Relaxed structures from a DFT study of interstitial H near the interface of HfO2 on Si(001)

They can include metastable forms and reference structures, such as a clean host or a free molecule. Learned potentials proposed many of the starting structures, and made any amorphous part.

A periodic cell (H5Hf39O90Si104, net moment 1 μB), relaxed in r2SCAN:
238
Lattice="10.8885 0 0 0 10.8885 0 -0.3885 -0.5417 31.6355" pbc="T T T"
O 1.36 9.337 0.181
O 1.204 4.112 0.299
Si 7.674 8.38 0.361
Si 0.192 10.47 0.408
Si 5.359 10.671 0.424
Si 2.443 3.055 0.521
Si 7.403 3.068 0.512
Si 5.891 5.014 0.701
Si 10.871 5.141 0.664
Si 2.409 8.189 0.691
Si 1.274 1.302 1.681
Si 9.361 9.461 1.691
Si 6.602 1.286 1.813
Si 4.038 4.082 1.89
Si 6.759 6.802 1.9
Si 3.947 9.464 1.889
Si 9.325 4.025 2.005
Si 1.163 6.708 1.974
Si 8.06 -0.041 3.115
Si 2.579 -0.008 3.178
Si 5.28 2.63 3.243
Si 10.766 2.586 3.162
Si 5.316 8.105 3.232
Si 10.657 8.125 3.197
Si 2.638 5.41 3.255
Si 8.067 5.465 3.327
Si 1.243 4.001 4.537
Si 1.186 9.499 4.521
Si 6.703 9.498 4.53
Si 3.925 1.299 4.606
Si 9.395 1.281 4.552
Si 6.651 4.034 4.578
Si 3.948 6.779 4.621
Si 9.423 6.793 4.67
Si 5.325 -0.059 5.916
Si 10.732 -0.063 5.932
Si 2.574 2.669 5.949
Si 8.039 2.667 5.909
Si 10.797 5.379 5.932
Si 2.55 8.144 5.917
Si 5.296 5.388 5.957
Si 8.018 8.152 5.955
Si 1.202 1.309 7.287
Si 6.672 1.311 7.292
Si 3.931 4.034 7.322
Si 9.401 4.032 7.268
Si 1.236 6.756 7.313
Si 6.662 6.773 7.291
Si 3.941 9.482 7.269
Si 9.382 9.486 7.327
Si 2.582 -0.045 8.621
Si 10.745 2.68 8.646
Si 8.044 5.407 8.615
Si 5.282 8.115 8.643
Si 8.017 -0.044 8.683
Si 5.306 2.666 8.664
Si 2.584 5.399 8.693
Si 10.74 8.108 8.669
Si 3.913 1.302 10.012
Si 9.392 1.335 10.017
Si 1.204 4.026 10.04
Si 6.687 4.066 9.98
Si 9.379 6.737 10.028
Si 3.961 6.76 10.043
Si 1.24 9.484 9.993
Si 6.624 9.472 10.024
Si -0.105 -0.025 11.343
Si 5.249 -0.055 11.386
Si 2.567 2.657 11.399
Si 8.043 2.732 11.35
Si 5.33 5.38 11.382
Si 10.743 5.391 11.411
Si 2.586 8.134 11.372
Si 7.968 8.07 11.365
Si 6.603 1.411 12.631
Si 9.375 9.479 12.591
Si 3.959 4.017 12.73
Si 1.261 6.755 12.731
Si 1.216 1.307 12.8
Si 9.385 4.043 12.802
Si 6.645 6.713 12.814
Si 3.903 9.469 12.797
Si 8.007 0.028 13.815
Si 10.708 8.133 13.966
Si 5.292 2.68 14.14
Si 2.665 5.398 14.101
Si 5.239 8.068 14.149
Si 2.562 -0.047 14.202
Si -0.106 2.709 14.175
Si 8.015 5.354 14.214
Si 6.699 9.58 15.16
Si 9.258 1.304 15.308
Si 9.484 6.754 15.42
Si 1.135 9.405 15.441
Si 1.327 4.079 15.522
Si 3.98 1.291 15.573
Si 6.612 4.01 15.617
Si 3.938 6.709 15.645
Si 8.125 8.328 16.445
Si 10.339 10.586 16.571
Si 0.351 5.853 16.727
Si 1.999 7.604 16.668
Si 5.568 -0.028 16.759
Si 7.701 2.279 16.795
Si 2.923 2.949 16.898
Si 5.155 5.191 17.115
O 9.191 9.471 17.209
O 6.656 1.093 17.333
O 6.986 7.635 17.333
O 4.041 4.005 17.575
O 10.59 0.419 18.029
H 8.404 2.822 17.983
O 5.013 9.881 17.97
H 2.183 8.034 18.072
O -0.009 5.406 18.236
O 2.35 2.313 18.289
O 5.737 5.749 18.541
Hf 5.977 7.993 19.039
Hf 9.224 10.231 19.319
O 7.715 8.98 19.406
Hf 0.994 1.397 19.472
O 1.675 10.293 19.548
O 3.913 7.89 19.584
Hf 3.68 10.001 19.716
O 10.571 2.837 19.788
O 8.08 0.902 19.89
O 4.332 1.063 19.931
O 8.577 6.147 19.851
O 5.974 3.014 20.042
Hf 10.114 4.857 19.981
Hf 3.939 3.17 20.216
O 10.113 8.744 20.311
O 2.479 4.558 20.487
Hf 6.831 4.954 20.458
O 5.492 9.73 20.633
O 8.505 3.775 20.671
O 10.483 0.378 20.79
Hf 6.244 0.901 20.784
O 6.518 7.125 20.752
O 2.084 1.969 21.077
O 4.814 5.062 21.062
Hf 3.34 6.623 21.148
Hf 8.382 7.853 21.18
Hf 9.207 2.008 21.394
Hf 0.86 9.584 21.486
O 0.348 5.284 21.552
O 1.524 7.65 21.584
O 2.954 10.072 21.644
O 7.638 9.898 21.884
O 7.307 1.941 22.198
O 4.04 2.885 22.246
Hf 1.664 3.816 22.292
O 4.423 7.675 22.34
O 9.141 6.355 22.422
O 6.901 4.938 22.508
O -0.224 2.833 22.562
O 5.236 0.473 22.655
Hf 3.191 0.87 22.76
Hf 5.704 9.124 22.763
O 3.031 5.444 22.939
O 10.195 8.744 22.86
Hf 0.164 6.775 23.008
Hf 5.01 4.536 23.232
O 7.42 7.969 23.248
O 1.08 -0.227 23.262
O 9.226 0.778 23.404
O 2.039 2.273 23.694
Hf 8.627 9.764 23.725
Hf 7.841 6.015 24.023
Hf 0.208 1.492 24.097
Hf 6.785 1.487 24.112
O 0.864 5.052 24.071
O 5.949 3.236 24.414
O 1.639 7.745 24.353
O 6.693 10.357 24.42
O 3.295 -0.231 24.519
O 5.732 6.004 24.515
O 9.937 6.67 24.848
O 4.969 8.612 24.766
Hf 2.618 6.006 24.962
O 3.666 4.261 25.097
O 8.55 4.428 25.223
Hf 1.653 9.585 25.286
O 0.242 2.873 25.547
O 5.155 1.323 25.632
O 8.867 9.631 25.717
O 0.715 0.409 25.803
O 8.001 1.525 25.778
Hf 10.522 4.821 25.78
O 7.655 7.06 25.841
Hf 4.756 10.278 25.936
Hf 5.679 7.268 26.095
Hf 4.403 3.004 26.401
O 3.672 6.841 26.495
O 1.415 5.685 26.562
Hf 9.405 7.784 26.584
O 0.346 8.719 26.747
O 3.035 9.484 26.807
Hf 7.813 3.297 26.865
O 5.963 4.209 26.88
O 6.231 9.212 27.063
Hf 8.008 -0.123 27.326
O 2.503 2.71 27.323
Hf 0.485 1.837 27.367
O 9.788 3.402 27.373
O 9.891 6.006 27.523
O 9.816 0.515 27.881
O 4.458 0.326 27.971
O 7.095 1.713 28.036
Hf 2.358 6.703 28.135
O 6.142 6.74 28.107
O 8.893 8.917 28.225
O 1.434 0.231 28.557
O 4.723 2.975 28.707
O 3.688 5.313 28.695
Hf -0.067 9.733 28.693
O 7.829 4.329 28.757
Hf 5.864 4.901 28.864
Hf 3.124 9.944 28.86
Hf 10.111 4.64 29.032
O 1.629 8.475 29.028
O 0.545 2.991 29.1
Hf 2.523 3.634 29.132
O 6.918 -0.435 29.21
O 1.212 5.388 29.187
O 4.36 8.403 29.206
Hf 6.352 8.484 29.179
Hf 5.637 1.19 29.3
O 7.526 7.367 30.471
O 10.232 10.235 30.534
O 4.38 -0.11 30.649
O 2.793 2.429 30.713
O 5.39 4.924 30.796
O 9.779 5.089 30.939
H 7.982 2.29 31.024
H 5.776 2.204 31.123
H 2.672 6.975 31.167
O 6.084 8.977 31.568

A periodic cell (H5Hf39O90Si104, charge +1), relaxed in HSE06:
238
Lattice="10.8885 0 0 0 10.8885 0 -0.3885 -0.5417 31.6355" pbc="T T T"
O 6.591 9.67 0.123
O 1.438 9.452 0.239
O 1.243 4.208 0.321
Si 0.017 10.192 0.286
Si 7.646 8.414 0.434
Si 2.487 3.186 0.589
Si 5.52 10.847 0.566
Si 5.916 4.992 0.74
Si 0.019 5.245 0.658
Si 2.496 8.285 0.749
Si 7.545 3.222 0.818
H 0.448 0.808 0.914
Si 9.329 9.425 1.814
Si 1.423 1.55 1.94
Si 6.724 6.826 1.933
Si 4.023 9.585 1.918
Si 6.654 1.424 1.993
Si 9.372 4.109 1.99
Si 4.065 4.17 1.977
Si 1.204 6.798 1.981
Si 8.104 0.039 3.208
Si 2.626 0.015 3.266
Si 10.761 2.729 3.286
Si 2.649 5.503 3.302
Si 8.091 5.529 3.345
Si 5.334 8.177 3.273
Si 10.707 8.159 3.274
Si 5.274 2.72 3.363
Si 9.427 1.351 4.636
Si 1.27 4.109 4.617
Si 6.676 4.125 4.637
Si 1.197 9.557 4.593
Si 6.727 9.554 4.579
Si 3.927 1.372 4.694
Si 9.423 6.842 4.717
Si 3.963 6.861 4.667
Si 5.341 -0.005 5.964
Si 10.757 0.003 6
Si 2.574 2.744 6.015
Si 8.041 2.732 5.962
Si 5.311 5.469 6.002
Si 10.8 5.454 5.997
Si 2.565 8.204 5.974
Si 8.034 8.211 6
Si 1.214 1.375 7.345
Si 6.678 1.37 7.334
Si 9.41 4.087 7.313
Si 6.674 6.839 7.335
Si 3.955 9.54 7.314
Si 3.949 4.101 7.362
Si 1.243 6.822 7.364
Si 9.391 9.544 7.368
Si 8.048 5.461 8.647
Si 2.593 0.01 8.658
Si 8.019 0.009 8.715
Si 5.31 2.72 8.698
Si 10.744 2.733 8.688
Si 2.59 5.453 8.727
Si 5.288 8.17 8.681
Si 10.743 8.166 8.709
Si 3.918 1.354 10.04
Si 9.39 1.383 10.045
Si 6.692 4.115 10.003
Si 1.245 9.538 10.018
Si 1.208 4.076 10.065
Si 3.965 6.81 10.069
Si 9.382 6.785 10.054
Si 6.627 9.523 10.052
Si -0.108 0.019 11.358
Si 5.246 -0.013 11.404
Si 2.562 2.699 11.415
Si 8.04 2.776 11.367
Si 5.328 5.421 11.396
Si 10.741 5.433 11.428
Si 7.962 8.11 11.38
Si 2.583 8.176 11.387
Si 6.597 1.453 12.636
Si 9.371 9.516 12.592
Si 3.956 4.054 12.733
Si 1.26 6.792 12.738
Si 1.21 1.347 12.808
Si 9.383 4.08 12.809
Si 6.641 6.749 12.821
Si 3.897 9.507 12.805
Si 7.995 0.06 13.805
Si 10.697 8.163 13.956
Si 5.279 2.711 14.135
Si 2.658 5.427 14.097
Si 5.224 8.095 14.146
Si 2.549 -0.016 14.198
Si -0.117 2.74 14.176
Si 8.004 5.382 14.21
Si 6.684 9.609 15.142
Si 9.242 1.332 15.295
Si 9.474 6.781 15.403
Si 1.125 9.428 15.422
Si 1.32 4.106 15.511
Si 3.968 1.319 15.558
Si 6.6 4.032 15.603
Si 3.927 6.732 15.635
Si 8.104 8.347 16.416
Si 10.319 10.599 16.536
Si 1.983 7.623 16.642
Si 5.548 -0.007 16.737
Si 0.338 5.875 16.701
Si 7.679 2.294 16.774
Si 2.912 2.97 16.883
Si 5.141 5.204 17.09
O 9.171 9.488 17.179
O 6.632 1.112 17.309
O 6.964 7.662 17.305
O 4.029 4.023 17.562
O 4.986 9.903 17.946
O 10.572 0.422 17.999
H 8.376 2.831 17.967
H 2.163 8.054 18.045
O -0.032 5.415 18.201
O 2.355 2.325 18.28
O 5.734 5.755 18.514
Hf 5.96 7.99 19.015
Hf 9.209 10.216 19.274
Hf 0.975 1.38 19.426
O 7.703 8.964 19.393
O 3.887 7.873 19.549
O 1.649 10.28 19.506
Hf 3.651 9.977 19.677
O 10.555 2.821 19.764
O 8.553 6.133 19.824
O 8.062 0.87 19.865
O 4.292 1.041 19.941
Hf 10.085 4.839 19.928
O 5.939 2.991 20.01
Hf 3.909 3.154 20.163
O 10.095 8.727 20.262
Hf 6.801 4.941 20.414
O 2.451 4.54 20.462
O 8.475 3.756 20.608
O 5.461 9.708 20.594
Hf 6.219 0.882 20.746
O 6.498 7.116 20.729
O 10.468 0.36 20.75
O 2.058 1.954 21.039
O 4.784 5.04 21.017
Hf 3.303 6.588 21.097
Hf 8.371 7.826 21.141
Hf 9.184 1.996 21.339
Hf 0.822 9.547 21.432
O 0.311 5.245 21.512
O 1.481 7.616 21.547
O 2.905 10.057 21.603
O 7.583 9.864 21.872
O 7.291 1.919 22.151
O 4.012 2.863 22.205
Hf 1.627 3.777 22.248
O 4.378 7.645 22.289
O 9.098 6.313 22.389
O -0.253 2.789 22.537
O 6.862 4.917 22.462
O 5.228 0.456 22.616
Hf 3.189 0.862 22.682
Hf 5.672 9.069 22.708
O 10.127 8.692 22.795
O 3.005 5.406 22.9
Hf 0.118 6.729 22.962
Hf 4.984 4.497 23.185
O 7.386 7.935 23.234
O 1.014 -0.321 23.259
O 9.19 0.741 23.379
O 2.006 2.21 23.639
Hf 8.586 9.727 23.678
O 0.829 5.007 24.025
Hf 7.789 5.975 23.982
Hf 0.18 1.44 24.055
Hf 6.754 1.471 24.054
O 1.591 7.683 24.314
O 3.282 -0.284 24.434
O 5.966 3.225 24.367
O 6.626 10.336 24.417
O 5.681 5.962 24.483
O 4.941 8.543 24.715
O 9.887 6.609 24.803
Hf 2.579 5.943 24.9
O 3.628 4.196 25.058
O 8.509 4.381 25.182
Hf 1.633 9.559 25.161
O 0.208 2.812 25.515
O 5.095 1.322 25.565
O 7.953 1.486 25.74
Hf 10.47 4.753 25.727
O 8.822 9.567 25.665
O 0.721 0.367 25.773
O 7.596 6.973 25.836
Hf 4.792 10.247 25.814
Hf 5.621 7.215 26.073
Hf 4.337 2.963 26.388
O 1.369 5.579 26.496
O 3.611 6.766 26.469
Hf 9.351 7.714 26.514
O 0.299 8.676 26.681
O 3.049 9.418 26.69
Hf 7.757 3.266 26.823
O 5.893 4.156 26.884
O 6.184 9.158 27.01
Hf 7.984 -0.146 27.258
Hf 0.449 1.793 27.33
O 2.467 2.652 27.334
O 9.742 3.346 27.333
O 9.875 5.95 27.482
O 9.805 0.437 27.828
O 4.457 0.295 27.913
O 7.107 1.694 28.006
Hf 2.246 6.556 28.057
O 6.024 6.72 28.125
O 8.85 8.841 28.155
O 1.401 0.149 28.535
Hf -0.093 9.639 28.554
Hf 3.077 9.849 28.634
O 7.792 4.322 28.714
O 3.62 5.244 28.696
O 4.694 2.923 28.752
Hf 5.803 4.855 28.868
O 1.639 8.364 28.912
Hf 10.032 4.578 29
O 6.947 -0.457 29.118
O 0.485 2.912 29.082
Hf 6.398 8.478 29.136
Hf 5.617 1.131 29.241
Hf 2.46 3.562 29.154
O 1.149 5.286 29.159
O 4.459 8.639 29.39
O 10.11 9.968 30.438
O 7.474 7.42 30.54
O 2.763 2.431 30.776
O 5.411 4.826 30.812
O 4.703 0.227 30.853
O 9.792 5.099 30.915
H 7.407 2.3 31.004
H 2.724 7.081 31.206

A periodic cell (H5Hf39O90Si104, charge +1), relaxed in HSE06:
238
Lattice="10.8885 0 0 0 10.8885 0 -0.3885 -0.5417 31.6355" pbc="T T T"
H 9.105 1.539 0.012
O 1.374 9.362 0.197
O 1.178 4.153 0.293
Si 7.672 8.455 0.39
Si 0.19 10.479 0.396
Si 2.37 3.065 0.537
Si 5.395 10.746 0.457
Si 8.125 2.504 0.576
Si 10.871 5.211 0.65
Si 2.421 8.234 0.74
Si 5.434 5.426 0.809
Si 1.217 1.328 1.694
Si 9.355 9.508 1.714
Si 6.593 1.323 1.871
Si 9.306 4.041 1.912
Si 6.694 6.955 1.948
Si 3.943 9.548 1.904
Si 3.893 4.101 1.971
Si 1.139 6.761 1.983
Si 2.547 0.045 3.185
Si 8.026 -0.03 3.166
Si 10.726 2.636 3.168
Si 10.632 8.166 3.211
Si 5.29 2.71 3.255
Si 7.99 5.446 3.252
Si 2.559 5.476 3.329
Si 5.261 8.207 3.312
Si 1.158 9.542 4.531
Si 9.363 1.323 4.562
Si 3.898 1.358 4.593
Si 1.183 4.025 4.566
Si 6.623 4.09 4.607
Si 9.351 6.803 4.614
Si 6.681 9.545 4.597
Si 3.91 6.829 4.66
Si 5.289 0.005 5.933
Si 10.705 -0.022 5.938
Si 8.006 2.703 5.921
Si 10.729 5.416 5.924
Si 2.508 8.193 5.94
Si 2.546 2.709 5.956
Si 5.264 5.437 5.981
Si 7.992 8.16 5.963
Si 1.178 1.343 7.291
Si 6.638 1.357 7.307
Si 3.899 4.069 7.33
Si 9.363 4.066 7.279
Si 1.182 6.791 7.306
Si 6.634 6.806 7.312
Si 3.907 9.529 7.278
Si 9.356 9.511 7.321
Si 2.549 -0.009 8.631
Si 10.717 2.713 8.644
Si 8.011 5.436 8.628
Si 5.25 8.157 8.645
Si 7.986 -0.017 8.674
Si 5.273 2.705 8.675
Si 2.542 5.435 8.684
Si 10.706 8.142 8.674
Si 3.884 1.333 10.016
Si 9.363 1.361 10.008
Si 1.174 4.056 10.036
Si 6.656 4.095 9.988
Si 3.926 6.792 10.032
Si 9.35 6.766 10.03
Si 1.211 9.512 9.994
Si 6.597 9.504 10.022
Si -0.136 0.002 11.336
Si 8.017 2.756 11.343
Si 5.222 -0.027 11.382
Si 2.535 2.686 11.392
Si 5.295 5.412 11.374
Si 10.716 5.417 11.406
Si 7.936 8.098 11.358
Si 2.557 8.16 11.367
Si 6.579 1.435 12.622
Si 9.347 9.501 12.579
Si 3.93 4.04 12.717
Si 1.238 6.775 12.722
Si 1.188 1.331 12.789
Si 9.361 4.064 12.792
Si 6.616 6.738 12.803
Si 3.877 9.492 12.788
Si 7.98 0.048 13.801
Si 10.681 8.152 13.947
Si 5.265 2.702 14.121
Si 2.64 5.416 14.088
Si 5.211 8.087 14.137
Si 2.535 -0.025 14.185
Si -0.131 2.73 14.164
Si 7.988 5.376 14.196
Si 6.674 9.597 15.145
Si 9.236 1.319 15.291
Si 9.462 6.771 15.4
Si 1.111 9.418 15.415
Si 1.308 4.095 15.507
Si 3.959 1.308 15.55
Si 6.587 4.027 15.592
Si 3.916 6.72 15.626
Si 8.107 8.348 16.424
Si 10.319 10.598 16.55
Si 1.975 7.615 16.638
Si 5.544 -0.011 16.74
Si 0.328 5.865 16.704
Si 7.673 2.292 16.764
Si 2.908 2.964 16.881
Si 5.138 5.202 17.096
O 9.171 9.488 17.192
O 6.629 1.112 17.303
O 6.974 7.667 17.325
O 4.025 4.019 17.553
O 10.587 0.417 18.013
H 8.375 2.828 17.954
H 2.17 8.046 18.039
O 4.994 9.907 17.96
O -0.033 5.413 18.21
O 2.348 2.315 18.271
O 5.731 5.753 18.521
Hf 5.975 7.995 19.034
Hf 9.227 10.223 19.301
O 7.721 8.969 19.417
Hf 0.996 1.391 19.45
O 1.673 10.294 19.537
O 3.907 7.889 19.576
Hf 3.677 9.995 19.703
O 10.576 2.831 19.789
O 8.082 0.881 19.896
O 8.579 6.139 19.86
O 4.326 1.058 19.958
O 5.969 3.005 20.047
Hf 10.114 4.848 19.957
Hf 3.941 3.164 20.214
O 10.11 8.744 20.305
O 2.486 4.558 20.495
Hf 6.828 4.947 20.451
O 8.505 3.767 20.647
O 5.487 9.722 20.621
O 6.518 7.114 20.741
O 10.489 0.373 20.773
Hf 6.244 0.888 20.784
O 2.09 1.976 21.06
O 4.816 5.052 21.061
Hf 3.335 6.611 21.134
Hf 8.383 7.836 21.166
Hf 9.209 2.004 21.375
O 0.341 5.267 21.543
Hf 0.852 9.573 21.469
O 1.515 7.639 21.581
O 2.938 10.069 21.629
O 7.609 9.885 21.902
O 7.312 1.93 22.197
O 4.05 2.874 22.248
Hf 1.657 3.804 22.281
O 4.416 7.664 22.325
O 9.138 6.346 22.425
O 6.899 4.923 22.505
O -0.224 2.814 22.56
O 5.244 0.462 22.652
Hf 3.198 0.863 22.731
O 10.181 8.729 22.849
Hf 5.698 9.097 22.75
O 3.04 5.435 22.936
Hf 0.158 6.76 22.996
Hf 5.012 4.523 23.223
O 1.074 -0.262 23.271
O 7.415 7.952 23.252
O 9.233 0.753 23.4
O 2.038 2.245 23.672
Hf 8.617 9.747 23.712
Hf 7.837 6 24.018
Hf 0.211 1.471 24.083
Hf 6.765 1.481 24.097
O 0.872 5.043 24.065
O 1.637 7.72 24.353
O 6.666 10.349 24.445
O 3.315 -0.278 24.481
O 5.962 3.239 24.451
O 5.737 5.976 24.522
O 9.937 6.643 24.844
O 4.981 8.554 24.765
Hf 2.616 5.99 24.948
O 3.664 4.239 25.076
O 8.555 4.41 25.224
Hf 1.665 9.579 25.241
O 0.251 2.85 25.544
O 5.123 1.312 25.591
O 8.857 9.6 25.706
O 0.746 0.4 25.794
O 7.989 1.51 25.765
Hf 10.524 4.796 25.768
O 7.657 7.018 25.858
Hf 4.803 10.247 25.875
Hf 5.684 7.224 26.112
Hf 4.407 2.995 26.367
O 3.676 6.781 26.519
O 1.424 5.642 26.556
Hf 9.416 7.76 26.564
O 0.345 8.716 26.727
Hf 7.814 3.279 26.848
O 3.07 9.459 26.769
O 5.944 4.185 26.941
O 6.228 9.161 27.061
Hf 8.032 -0.138 27.305
O 2.543 2.696 27.337
Hf 0.5 1.817 27.351
O 9.784 3.375 27.366
O 9.91 5.98 27.516
O 4.511 0.302 27.936
O 9.841 0.485 27.86
O 7.117 1.695 28.022
Hf 2.35 6.633 28.131
O 6.115 6.696 28.152
O 8.911 8.89 28.212
O 1.454 0.2 28.544
Hf -0.053 9.704 28.663
O 4.747 2.946 28.802
O 7.834 4.307 28.764
O 3.705 5.298 28.811
Hf 3.131 9.905 28.757
Hf 5.881 4.848 28.909
Hf 10.114 4.615 29.02
O 1.667 8.427 28.979
O 0.554 2.959 29.085
O 6.96 -0.451 29.179
Hf 2.527 3.596 29.156
O 1.219 5.335 29.187
Hf 6.387 8.477 29.161
Hf 5.648 1.145 29.265
O 4.421 8.483 29.299
O 7.482 7.37 30.525
O 10.254 10.196 30.511
O 4.494 0.034 30.7
O 2.771 2.435 30.768
O 5.478 4.687 30.949
O 9.789 5.13 30.913
H 7.032 2.511 30.985
H 2.706 6.989 31.242
O 6.128 9.072 31.622

A periodic cell (H5Hf39O90Si104, net moment 1 μB), relaxed in HSE06:
238
Lattice="10.8885 0 0 0 10.8885 0 -0.3885 -0.5417 31.6355" pbc="T T T"
H 9.039 1.573 0.017
O 1.335 9.355 0.214
O 1.177 4.145 0.281
Si 7.638 8.417 0.398
Si 0.165 10.486 0.415
Si 5.36 10.715 0.441
Si 2.386 3.076 0.549
Si 8.051 2.542 0.58
Si 10.866 5.194 0.657
Si 2.393 8.222 0.73
Si 5.704 5.125 0.821
Si 1.217 1.331 1.696
Si 9.322 9.497 1.71
Si 6.546 1.317 1.857
Si 9.281 4.043 1.912
Si 6.667 6.888 1.925
Si 3.92 9.525 1.9
Si 3.922 4.119 1.951
Si 1.126 6.747 1.988
Si 2.539 0.036 3.186
Si 7.993 -0.036 3.15
Si 10.714 2.635 3.159
Si 5.236 2.693 3.247
Si 10.614 8.156 3.208
Si 2.554 5.45 3.309
Si 7.997 5.475 3.255
Si 5.263 8.177 3.276
Si 9.346 1.315 4.544
Si 1.147 9.53 4.522
Si 3.895 1.335 4.608
Si 1.177 4.017 4.563
Si 6.615 4.077 4.569
Si 3.899 6.816 4.636
Si 9.359 6.786 4.634
Si 6.662 9.522 4.582
Si 5.282 -0.021 5.936
Si 10.691 -0.03 5.924
Si 7.992 2.699 5.902
Si 10.737 5.404 5.935
Si 2.504 8.178 5.927
Si 2.535 2.694 5.952
Si 5.259 5.422 5.956
Si 7.986 8.151 5.956
Si 1.164 1.333 7.284
Si 6.633 1.347 7.296
Si 3.895 4.06 7.317
Si 9.353 4.055 7.271
Si 1.187 6.781 7.307
Si 6.624 6.792 7.298
Si 3.899 9.51 7.276
Si 9.346 9.504 7.313
Si 2.541 -0.02 8.622
Si 10.706 2.703 8.638
Si 8.002 5.426 8.62
Si 5.244 8.14 8.64
Si 7.981 -0.023 8.669
Si 5.268 2.696 8.664
Si 2.545 5.425 8.682
Si 10.702 8.135 8.665
Si 3.878 1.325 10.005
Si 9.358 1.352 10.006
Si 1.169 4.047 10.027
Si 6.65 4.085 9.982
Si 3.925 6.781 10.033
Si 9.344 6.758 10.02
Si 1.204 9.504 9.989
Si 6.591 9.495 10.014
Si 10.748 -0.006 11.333
Si 8.013 2.749 11.339
Si 5.218 -0.035 11.374
Si 2.531 2.678 11.385
Si 5.294 5.402 11.374
Si 10.712 5.411 11.398
Si 7.933 8.091 11.351
Si 2.554 8.153 11.361
Si 6.576 1.427 12.617
Si 9.343 9.494 12.576
Si 3.926 4.032 12.713
Si 1.233 6.77 12.716
Si 1.185 1.325 12.786
Si 9.357 4.059 12.787
Si 6.615 6.732 12.798
Si 3.874 9.486 12.782
Si 7.978 0.042 13.799
Si 10.678 8.146 13.945
Si 5.262 2.695 14.116
Si 2.636 5.411 14.082
Si 5.21 8.084 14.133
Si 2.533 -0.031 14.182
Si -0.134 2.726 14.159
Si 7.988 5.372 14.193
Si 6.673 9.592 15.144
Si 9.235 1.315 15.289
Si 9.461 6.767 15.4
Si 1.109 9.414 15.414
Si 3.957 1.303 15.547
Si 1.305 4.091 15.504
Si 6.584 4.024 15.588
Si 3.914 6.715 15.62
Si 8.108 8.346 16.425
Si 1.976 7.61 16.636
Si 10.32 10.596 16.552
Si 5.544 -0.014 16.738
Si 0.328 5.861 16.705
Si 7.671 2.292 16.759
Si 2.907 2.96 16.874
Si 5.135 5.201 17.093
O 9.172 9.486 17.193
O 6.627 1.112 17.3
O 6.977 7.664 17.327
O 4.023 4.016 17.544
O 10.59 0.412 18.016
H 8.367 2.833 17.951
H 2.176 8.041 18.037
O 4.997 9.906 17.96
O -0.032 5.412 18.213
O 2.34 2.309 18.259
O 5.725 5.754 18.517
Hf 5.978 7.997 19.035
Hf 9.231 10.225 19.307
O 7.725 8.97 19.416
Hf 1.001 1.395 19.454
O 1.68 10.298 19.542
O 3.912 7.895 19.58
Hf 3.686 10.003 19.711
O 10.579 2.834 19.787
O 8.088 0.886 19.895
O 8.585 6.139 19.865
O 4.336 1.065 19.954
Hf 10.122 4.851 19.966
O 5.978 3.01 20.056
Hf 3.95 3.171 20.232
O 10.113 8.747 20.315
O 2.494 4.566 20.499
Hf 6.837 4.949 20.461
O 5.496 9.728 20.624
O 8.514 3.77 20.658
O 6.523 7.113 20.737
O 10.494 0.377 20.774
Hf 6.251 0.891 20.79
O 2.097 1.983 21.06
O 4.824 5.058 21.067
Hf 3.346 6.62 21.146
Hf 8.383 7.843 21.174
Hf 9.218 2.004 21.383
O 0.35 5.277 21.547
Hf 0.861 9.581 21.478
O 1.526 7.647 21.585
O 2.95 10.074 21.633
O 7.622 9.891 21.9
O 7.323 1.927 22.202
O 4.049 2.885 22.256
Hf 1.667 3.815 22.291
O 4.43 7.673 22.332
O 9.15 6.36 22.43
O 6.909 4.937 22.509
O -0.215 2.822 22.559
O 5.246 0.468 22.653
Hf 3.198 0.865 22.747
Hf 5.706 9.114 22.768
O 3.047 5.445 22.943
O 10.202 8.744 22.863
Hf 0.17 6.771 23.007
Hf 5.022 4.537 23.237
O 7.425 7.962 23.248
O 1.095 -0.236 23.261
O 9.248 0.759 23.399
O 2.045 2.261 23.678
Hf 8.628 9.756 23.72
Hf 7.851 6.01 24.029
Hf 0.219 1.483 24.091
Hf 6.776 1.487 24.11
O 0.881 5.052 24.07
O 5.968 3.242 24.429
O 1.649 7.734 24.356
O 6.682 10.354 24.435
O 3.322 -0.261 24.494
O 5.754 5.99 24.528
O 9.949 6.655 24.849
O 4.99 8.577 24.773
Hf 2.627 6.002 24.964
O 3.68 4.257 25.095
O 8.566 4.421 25.23
Hf 1.673 9.585 25.268
O 0.264 2.863 25.545
O 5.139 1.323 25.611
O 8.867 9.612 25.711
O 0.747 0.409 25.793
O 7.998 1.514 25.77
Hf 10.538 4.809 25.78
O 7.672 7.041 25.853
Hf 4.798 10.261 25.905
Hf 5.7 7.244 26.122
Hf 4.412 3.003 26.398
O 3.686 6.816 26.513
O 1.436 5.668 26.564
Hf 9.43 7.774 26.577
O 0.357 8.726 26.73
O 3.067 9.488 26.788
Hf 7.83 3.285 26.865
O 5.967 4.179 26.926
O 6.237 9.175 27.066
Hf 8.039 -0.138 27.324
O 2.539 2.703 27.344
Hf 0.51 1.83 27.361
O 9.807 3.391 27.365
O 9.918 5.995 27.519
O 9.847 0.5 27.867
O 4.523 0.303 27.953
O 7.128 1.693 28.034
Hf 2.379 6.662 28.148
O 6.14 6.71 28.145
O 8.927 8.907 28.217
O 1.459 0.219 28.549
Hf -0.045 9.723 28.687
O 4.751 2.938 28.768
O 7.86 4.313 28.75
O 3.717 5.291 28.756
Hf 3.141 9.93 28.809
Hf 5.89 4.858 28.916
Hf 10.126 4.629 29.029
O 1.662 8.457 28.996
O 0.561 2.976 29.09
O 6.953 -0.455 29.191
Hf 2.535 3.611 29.168
O 1.236 5.358 29.189
O 4.383 8.43 29.246
Hf 6.364 8.473 29.189
Hf 5.663 1.157 29.285
O 7.484 7.368 30.519
O 10.253 10.218 30.521
O 4.444 -0.027 30.658
O 2.776 2.434 30.765
H 6.974 2.488 30.942
O 5.474 4.721 30.866
O 9.794 5.131 30.916
H 2.653 7.01 31.205
O 6.084 9.033 31.585
